Simulation summary

a 3-atom In cluster on bare GaN(10-10), unreacted with the surface
functional: r2SCAN+rVV10
remark: this method missed its lab check
energy of the heaped or upright form less the flat-lying form: 1.13 eV

Zn at the Ru(0001)/Si-terminated 3C-SiC(111) coincidence interface, substituting on the most open Ru site, one solute atom per 0.76 nm², matched at 4:3 surface cells, rotated by 30°, SiC strained by 1.4% and 1.4%
functional: r2SCAN
remark: not checked against measurements; an idealized interface, with no sites tried inside the SiC
energy change on moving the solute from a substitutional site in bulk Ru to the segregation site: -0.73 eV

Ge(100)-(2×1) with two H per dimer, one on each dimer atom, reaction Ge-H* + BuSH → Ge-SBu* + H2 (BuSH = butanethiol), 1.28 nm² cell
functional: rev-vdW-DF2//r2SCAN+rVV10
remark: r2SCAN+rVV10 missed its lab check on barriers
activation energy from the adsorbed state: 1.50 eV
ETS − E(separated reactants): 1.14 eV

polar orthorhombic (Pca21) Hf0.5Zr0.5O2 with Sr on 3.12% of the cation sites and compensating vacancies on 1.56% of the O sites, (111) film at -3% biaxial strain, one quasi-random Zr16Hf15SrO63 cell
functional: r2SCAN
remark: not checked against measurements
mean static k value at fixed strain: 23.0
static relative permittivity εr along the film normal at constant strain: 25.3
⟨ε∞⟩: 4.84
static relative permittivity εr along the long axis a at constant strain: 19.4
κ along b (static, fixed strain): 23.2
clamped static relative permittivity along the polar axis c: 26.5

IrAl (No. 221), self-supporting film (orientation (110), thickness 0.64 nm), 3 atomic layers, with 7.9 F atoms/nm² adsorbed in an ordered layer on the top face
functional: r2SCAN
remark: not checked against measurements
fluorine adsorption energy ΔE_ads per adatom (referenced to ½ F2, negative if favorable, without zero-point correction): -3.57 eV

HfO2 (Pca21), vacancy of O next to a vacancy of O, charge +1, spin 1/2, on the O site with 3 Hf at a mean 2.10 Å and the O site with 4 Hf at a mean 2.18 Å, about C1 symmetry, nucleus: Hf with 5 O at 2.03 to 2.22 Å, 3.85 Å from the atom with the most spin
functional: DD-PBE0 on HSE06 geometries
remark: hardly checked against measurements for such a metal; the electron may be partly the host's own; the orbital term is left out, and may be large; the isotropic part lacks core polarization
A_iso(¹⁷⁷Hf): 29.0 MHz
dipolar ¹⁷⁷Hf hyperfine coupling constant T (A∥ = a_iso + 2T): 7.79 MHz

quartz (silicon(IV) oxide) (No. 154), substitutional Mg on the Si site, charge -1, spin 1/2, about C1 symmetry, nucleus: O with 2 Si at 1.61 to 1.62 Å, 2.58 Å from the atom with the most spin
functional: HSE06
remark: HSE06, which gave the structure, may spread the hole too far
p-projected spin magnetization within the atom's PAW sphere: 0.046 electrons

the aqueous cleavage of the Si-Br bond of SiH2(SiH3)-Br (a cluster model of silicon after a halogen's etch) by water, 3 further explicit waters, in pure water, associative path
functional: LC-ωPBE-D3(BJ)/SMD//B3LYP-D4
remark: this method missed its lab check; the change with temperature is unreliable; rough, as its top isn't a saddle
base-10 logarithm of the per-bond Eyring rate (s⁻¹) in neat water at 80 °C: 8.1
base-10 logarithm of the per-bond Eyring rate (s⁻¹) in neat water at 160 °C: 7.8

oxidation reaction between H2O2(aq) and the germanium-silicon bond of Ge(OSiH3)2(SiH3)-SiH3 (cluster representation of SiGe with its native oxide on top), 3 further explicit waters, etchant at 1 mol/L, multistep oxidation
functional: LC-ωPBE-D3(BJ)/SMD//B3LYP-D4
remark: this method missed its lab check; ωB97M-V's barriers for Ge and SiGe are far above those from measured etch rates
ΔG‡ at 25 °C (maximum rise in G from the reactants or any prior minimum): 114.1 kJ mol⁻¹
lg(k/s⁻¹) per bond from Eyring theory at 25 °C and c(etchant) = 1 mol/L: -7.2

beta-TiCu3, r2SCAN structure, axes a < c < b
functional: PBEsol
Fermi velocity averaged over the Fermi surface: 3.27 ×10⁵ m/s

Ti3AlC(001)/m-HfO2(001)/Ti3AlC(001) stack with an interstitial F, 2.0 Å from the electrode's outer plane at interface 1, 7.5×10¹³ per cm²
functional: r2SCAN
remark: one site in one model
Bader electron transfer from the defect to the electrode: -0.52
d_min of the F atom (bond to Al): 2 Å
Bader charge of the F atom: -0.92 e

regular Si-Si bond with added H and OH near the interface of nitrided SiO2 on Si(001), 1.2 Å into the Si from interface 1
functional: HSE06
remark: one site in one model
net spin moment, q = +1: 1 μB
maximum on-site spin moment from Hirshfeld partitioning, on Si, charge state +1: 0.10 μB

dimerized Si(100)-(2×1) slab with one Si–OH and one Si–H bond per dimer (all Si–OH on the same side of the row), band of the Si-H stretch of SiH bonded to three Si (2 modes per cell) at the reacting site after the step O-H* + MoO2Cl2 → O-MoO2Cl* + HCl, 1.2 nm² cell
functional: r2SCAN+rVV10
remark: the product may have lower forms
average interatomic distance in the bonds that stretch: 1.490 Å
longitudinal interatomic force constant (Cartesian IFC) of the bond: 16.3 eV/Å²

a-Al2O3 slab with 7.2 surface OH per nm², reaction [C3H7O]* + Mo(CO)6 → [C3H7O]Mo(CO)5* + CO at a full inhibitor layer of isopropanol (bound by iPrOH + OH* → C3H7O* + H2O; 3.6 per nm²), 1.11 nm² cell
functional: HSE06-D3(BJ)//r2SCAN+rVV10
remark: not checked against measurements; one patch of a glass that a learned potential made; the slab has a lower form
ETS − E(separated reactants): 1.27 eV
activation energy from the adsorbed state: 1.75 eV
E(adsorbed products) − E(separated reactants): 1.02 eV
reaction energy to the fully separated products, referenced to the separated reactants: 1.04 eV

Pt(CH2)(CH3)(CO)2* → Pt(CH3)(CO)2* + CH2* over the Si-terminated (011) facet of PtSi (b < a < c)
functional: optB88-vdW//rev-vdW-DF2
remark: this method puts whole depositions too far uphill
reaction energy relative to isolated adsorbed species, without coadsorbate interactions: 0.34 eV

Zr(NEtMe)4 adsorbed on bare W(110), coverage 0.67 per nm², intact
functional: rev-vdW-DF2
shortest interfacial N-W bond, adsorbate N to substrate W: 2.29 Å

Si2N2O in the amorphous state, one triplet O2 molecule, at one cell's bottleneck, in a ring of 5 Si, 4 N and 1 O atoms, centred 1.9 Å from the nearest atom of the undisturbed glass, closest contact O to O 2.20 Å
functional: PBE0-D3(BJ) on r2SCAN+rVV10 geometries
remark: not checked against measurements; a learned potential made the glass; the search can miss sites where the gas takes an electron or reacts; for the intact gas, which may also react with the glass; the gas is partly an ion, which semilocal DFT favours
activation energy for permeation, from the gas phase to the top of the easiest path through the glass: 3.94 eV
overall diffusion barrier along the optimal minimum-energy path (MEP) through the glass, referenced to the lowest-energy site: 3.80 eV

gaseous SiF2(NEtMe)⁺, singlet, cation of: (ethylmethylamido)difluorosilicon
functional: ωB97X-D3(BJ)
zero-point energy: 3.253 eV

adsorbed CH3CHO on Ir(211)
functional: detailed balance with unit sticking on RPBE//rev-vdW-DF2
remark: the same calculation in rev-vdW-DF2 missed its lab check on binding energies
lg(k_des/s⁻¹) at T = 200 °C: 9.2
lg(k_des/s⁻¹) at T = 300 °C: 10.7
lg(k_des/s⁻¹) at T = 400 °C: 11.6

gaseous InH2(NH2), name: amidodihydridoindium
functional: r2SCAN-D4//ωB97X-D3(BJ)
remark: not checked against measurements
vertical ionization potential: 9.13 eV
adiabatic IP: 8.44 eV
electron affinity E(optimized neutral) − E(optimized anion): 0.45 eV
negative-ion vertical detachment energy: 1.09 eV

Co(0001) (clean surface), C atom (in C5O5W; bonded to O and W, and to 3 Co of the surface) of reacted W(CO)6 (split into C5O5W (on Co) and CO (on Co)), coverage 1.19 per nm²
functional: r2SCAN+rVV10
remark: other products may be lower
carbon–oxygen bond length: 1.22 Å
carbon–tungsten bond length: 2.16 Å
smallest r(C–Co) to a substrate atom: 2.00 Å
longest adsorbate–surface C–Co bond: 2.27 Å
vertical position with respect to the top non-H surface atom prior to adsorption: 1.7 Å

ordered Hf0.5Zr0.5O2 (No. 7), substitutional Y on the Hf site complexed with interstitial H, polar orthorhombic phase, Hf and Zr in alternate (001) planes, charge -2, C1 symmetry, local vibrational mode: the 3rd highest of 3
functional: r2SCAN
change in harmonic wavenumber upon deuteration at the defect's H site: -288.6 1/cm
H/D wavenumber ratio in the harmonic approximation on deuteration of the defect: 1.348

extra copper atom in amorphous SiO2 with an OH content of one group per six Si atoms, Fermi level at mid-gap
functional: PBEsol on r2SCAN geometries
remark: not checked against measurements; the glass is a bond-switching model
thermodynamically stable charge state: 1 e

tetragonal zirconium(IV) oxide, interstitial Pt, in the growth that favours it most, with chemical potentials relative to the elements of 0 eV for Pt
functional: r2SCAN with HSE06 band edges
remark: a lower state may be missing; not checked against measurements
defect formation energy at the valence band maximum (q = +2): -0.19 eV
defect formation energy at the valence band maximum (q = +1): 3.60 eV
defect formation energy at the valence band maximum (q = 0): 6.61 eV
formation energy ΔEf with the Fermi level at the center of the bandgap: 5.52 eV

ZB AlN containing 12.5% magnesium and 12.5% zirconium (cation basis), stress-free, one quasi-random Al36Mg6Zr6N48 cell
functional: HSE06 on r2SCAN+rVV10 geometries
remark: this method missed its lab check
computed band gap (counting any defect levels): 3.2 eV

a-Si3N4 with an areal density of 4.3 per nm² for NH2 and 4.3 per nm² for NH, reaction Ru(dmbd)(CO)3 → RuC9H10O3(NH2)* (in which the surface's Si-N bond parts, with what it took from the surface in brackets; Ru(dmbd)(CO)3 = tricarbonyl(2,3-dimethylbutadiene)ruthenium), 1.16 nm² cell
functional: ωB97M-V//r2SCAN+rVV10
remark: not checked against measurements; its edge-sharing tetrahedra may be unusually reactive; one patch of a glass that a learned potential made; the slab has a lower form
E(adsorbed products) − E(separated reactants): -0.52 eV

Mo(110), with half a layer of O in threefold hollows (2×1), Si atom (bonded to 2 H and 2 I) of intact adsorbed SiH2I2, coverage 0.89 per nm²
functional: r2SCAN ΔSCF on r2SCAN+rVV10 geometries
remark: its lab check passed, but had no case like this; at best metastable, as a reacted form is lower
Si 2p3/2 core-electron binding energy (CEBE) from EF on a scale anchored to one measured line: 101.41 eV

aqueous reaction Si(OH)3-N(SiH3)2 + HF2⁻ (Si–N scission, SiN_x cluster model), 3 further explicit waters, etchant at 1 mol/L, associative path
functional: ωB97M-V/SMD//B3LYP-D4
remark: this method missed its lab check
ΔEel(separated reactants → product complex): -97.9 kJ mol⁻¹

the gas-phase ion-pair formation e⁻ + SnCl3(NSi2H6) → SnCl3⁻ + NSi2H6⁺ (rearranged) + e⁻
functional: r2SCAN-D4//ωB97X-D3(BJ)
remark: not checked against measurements
reaction threshold energy from thermochemistry at 0 K: 5.03 eV

an isolated pair of neutral Fe and Br atoms, lowest electronic state found, head-on collision, by centre-of-mass energy
functional: scalar-relativistic Hartree-Fock
remark: not checked against measurements
apsis of the collision at 1000 eV: 0.567 Å
apsis of the collision at 3000 eV: 0.393 Å

layered hexagonal (held flat) AlN with In on 25% of the cation sites, with the dopants filling whole columns along c, stress-free, Al36In12N48 cell
functional: r2SCAN
remark: not checked against measurements
a-axis length: 3.392 Å
c-axis lattice constant: 4.438 Å

pseudomorphic Al0.25Ga0.75N layer on a GaN(0001) substrate, mean line of the regular N atoms inside the Al0.25Ga0.75N in a stack
functional: PBEsol on HSE06 geometries
remark: one small model of the interface; the alloy is an ordered stand-in
standard deviation of the initial-state N 1s core-level shift across atoms: 0.03 eV